Crystal  Space group  Functional  Result
TiAlSb  P4/nmm  GGA-PBEsol  elastic stiffness coefficient c33 144.6 GPa; elastic stiffness coefficient c44 34.65 GPa; direction-averaged ωp 4.359 eV; basal-plane Drude plasma energy ħω_p 4.812 eV; bare c-axis plasma frequency ωp,c 3.269 eV; bulk resistivity × MFP, directional mean 11.10 10⁻¹⁶ Ω m²
InSbO4  I41/amd  GGA-PBEsol  elastic stiffness coefficient c33 291.3 GPa; elastic stiffness coefficient c44 39.54 GPa; Poisson's ratio (Hill) 0.406; aggregate compressional wave velocity VP 5.415 km/s; polycrystalline shear wave velocity 2.153 km/s; ΘD (elastic) 304.5 K
CaHfSb  P4/nmm, tetragonal  GGA-PBEsol  elastic stiffness coefficient c33 116.2 GPa; elastic stiffness coefficient c44 35.33 GPa; direction-averaged ωp 2.893 eV; basal-plane Drude plasma energy ħω_p 3.480 eV; bare c-axis plasma frequency ωp,c 0.941 eV; bulk resistivity × MFP, directional mean 29.74 10⁻¹⁶ Ω m²
K3NaS2  P-4m2  GGA-PBEsol  elastic stiffness coefficient c33 39.27 GPa; elastic stiffness coefficient c44 5.93 GPa; Poisson's ratio (Hill) 0.324; aggregate compressional wave velocity VP 4.248 km/s; polycrystalline shear wave velocity 2.167 km/s; ΘD (elastic) 231.0 K
LaSc4  I4/mmm, tetragonal  GGA-PBEsol  elastic stiffness coefficient c33 56.91 GPa; elastic stiffness coefficient c44 31.96 GPa; highest zone-center phonon frequency of the computed cell 204.5 cm⁻¹; Poisson's ratio (Hill) 0.309; aggregate compressional wave velocity VP 4.288 km/s; polycrystalline shear wave velocity 2.255 km/s
CaVPt2Sn  I-4m2  GGA-PBEsol  elastic stiffness coefficient c33 214.8 GPa; elastic stiffness coefficient c44 28.96 GPa; Poisson's ratio (Hill) 0.384; aggregate compressional wave velocity VP 4.079 km/s; polycrystalline shear wave velocity 1.769 km/s; ΘD (elastic) 220.6 K
Ca2PtAuN  P4/mmm, tetragonal  HSE06 hybrid DFT  elastic stiffness coefficient c33 263.9 GPa; elastic stiffness coefficient c44 32.07 GPa; Poisson's ratio (Hill) 0.284; aggregate compressional wave velocity VP 4.031 km/s; polycrystalline shear wave velocity 2.213 km/s; ΘD (elastic) 273.4 K
MgCaTe2  P4/mmm, tetragonal  GGA-PBEsol  elastic stiffness coefficient c33 94.97 GPa; elastic stiffness coefficient c44 21.05 GPa; Poisson's ratio (Hill) 0.244; aggregate compressional wave velocity VP 4.177 km/s; polycrystalline shear wave velocity 2.431 km/s; ΘD (elastic) 262.4 K
SrHfSb  I4/mmm, tetragonal  HSE06 hybrid DFT  elastic stiffness coefficient c33 47.84 GPa; elastic stiffness coefficient c44 32.47 GPa; Poisson's ratio (Hill) 0.223; aggregate compressional wave velocity VP 3.428 km/s; polycrystalline shear wave velocity 2.046 km/s; ΘD (elastic) 218.3 K
CaNiBN  P4/nmm  r2SCAN meta-GGA  elastic stiffness coefficient c33 233.9 GPa; elastic stiffness coefficient c44 76.84 GPa; Poisson's ratio (Hill) 0.259; aggregate compressional wave velocity VP 7.445 km/s; polycrystalline shear wave velocity 4.244 km/s; ΘD (elastic) 618.3 K
W4Ni3  P6/mmm, hexagonal  GGA-PBEsol  elastic stiffness coefficient c33 602.8 GPa; elastic stiffness coefficient c44 100.9 GPa; Poisson's ratio (Hill) 0.373; aggregate compressional wave velocity VP 5.015 km/s; polycrystalline shear wave velocity 2.256 km/s; ΘD (elastic) 319.8 K
Ba2NbS2Se2  I4/mmm  GGA-PBEsol  elastic stiffness coefficient c33 105.7 GPa; elastic stiffness coefficient c44 17.99 GPa; Poisson's ratio (Hill) 0.292; aggregate compressional wave velocity VP 4.448 km/s; polycrystalline shear wave velocity 2.411 km/s; ΘD (elastic) 269.2 K
Nb4Mo  I4/m, tetragonal  HSE06 hybrid DFT  elastic stiffness coefficient c33 292.3 GPa; elastic stiffness coefficient c44 9.67 GPa; Poisson's ratio (Hill) 0.431; aggregate compressional wave velocity VP 5.097 km/s; polycrystalline shear wave velocity 1.772 km/s; ΘD (elastic) 231.9 K
InAl4P4Sb  R3m, rhombohedral  DFT-LDA  elastic stiffness coefficient c33 152.2 GPa; elastic stiffness coefficient c44 34.61 GPa; Poisson's ratio (Hill) 0.273; Vickers hardness predicted by an empirical model 6.158 GPa; aggregate compressional wave velocity VP 6.143 km/s; polycrystalline shear wave velocity 3.432 km/s
HfTaGaC  P-3m1  GGA-PBEsol  elastic stiffness coefficient c33 295.6 GPa; elastic stiffness coefficient c44 131.3 GPa; Poisson's ratio (Hill) 0.223; aggregate compressional wave velocity VP 5.242 km/s; polycrystalline shear wave velocity 3.129 km/s; ΘD (elastic) 419.1 K
V3InC2  P63/mmc, hexagonal  HSE06 hybrid DFT  elastic stiffness coefficient c33 359.9 GPa; elastic stiffness coefficient c44 133.6 GPa; Poisson's ratio (Hill) 0.224; aggregate compressional wave velocity VP 7.521 km/s; polycrystalline shear wave velocity 4.486 km/s; ΘD (elastic) 654.9 K